DFT results

crystal; symmetry; system; method; remark; result
MoRu5; P-62m, #189; -; r²SCAN; -; ρλ along the c-axis 8.760 10⁻¹⁶ Ω m²
AlAsGaN; P3m1, #156; external pressure of 3 GPa; PBEsol; doubtful; ρλ along the c-axis 75.97 10⁻¹⁶ Ω m²
AlCaGa3; I4mm, #107; in the BaGa3Al lattice; r²SCAN; -; ρλ along the c-axis 27.58 10⁻¹⁶ Ω m²
B4Ni; R-3m, #166; -; r²SCAN; -; ρλ along the c-axis 8.447 10⁻¹⁶ Ω m²
GaIr2LaTi; I-4m2, #119; -; r²SCAN; -; ρλ along the c-axis 27.59 10⁻¹⁶ Ω m²
MgSn5; R32, #155; -; r²SCAN; -; ρλ along the c-axis 10.73 10⁻¹⁶ Ω m²
Co2GeNiSi; P-6m2, #187; -; r²SCAN; -; ρλ along the c-axis 15.32 10⁻¹⁶ Ω m²
AsIn3P2; P-3m1, #164; +1% [0001] uniaxial strain, lateral dimensions fixed; PBEsol; -; "ρλ along the c-axis 10.71 10⁻¹⁶ Ω m²; strain energy per atom 0.788 meV per atom; stress along the uniaxial loading direction (positive for tension) 1.106 GPa"
CuPt5; P-62m, #189; -; r²SCAN; -; ρλ along the c-axis 6.505 10⁻¹⁶ Ω m²
IrPt; P4/mmm, #123; -; PBEsol; -; ρλ along the c-axis 3.534 10⁻¹⁶ Ω m²
SrScGa; P4/nmm; on the lattice of SrScSn; PBEsol; -; ρλ along the c-axis 60.91 10⁻¹⁶ Ω m²
Ru2Ti; P-6m2, #187; -; r²SCAN; -; ρλ along the c-axis 17.07 10⁻¹⁶ Ω m²
La2Rh3Ge; R-3m; on the lattice of Y2Rh3Ge; PBEsol; -; ρλ along the c-axis 9.643 10⁻¹⁶ Ω m²
AsCuPd; P4/nmm, #129; -; PBEsol; -; ρλ along the c-axis 10.82 10⁻¹⁶ Ω m²
AuIn4Pd; P4/mmm, #123; -; PBEsol; -; ρλ along the c-axis 11.24 10⁻¹⁶ Ω m²
BaMgPd2Zn; I-4m2; -; r²SCAN; -; ρλ along the c-axis 35.81 10⁻¹⁶ Ω m²
Ba2Cd2Sr; P-3m1, #164; in the Ba2SrIn2 lattice; PBEsol; -; ρλ along the c-axis 17.18 10⁻¹⁶ Ω m²
Sn2Ta; I4/mcm, #140; -; PBEsol; -; ρλ along the c-axis 9.378 10⁻¹⁶ Ω m²
SrAl; R-3m; -; PBEsol; -; ρλ along the c-axis 56.06 10⁻¹⁶ Ω m²
Au; I4/mmm, #139; -; PBEsol; -; ρλ along the c-axis 7.709 10⁻¹⁶ Ω m²
N2Zn2Zr; P-3m1, #164; in the Mg2ZrN2 lattice; PBEsol; -; ρλ along the c-axis 80.36 10⁻¹⁶ Ω m²
Ca3Sn2Zn; P4/mmm, #123; -; PBEsol; -; ρλ along the c-axis 46.29 10⁻¹⁶ Ω m²
CCuS2W2; P3m1, #156; -; r²SCAN; -; ρλ along the c-axis 39.10 10⁻¹⁶ Ω m²
NiCo2Si2; P3m1; on the lattice of NiCo2Ge2; PBEsol; -; ρλ along the c-axis 18.05 10⁻¹⁶ Ω m²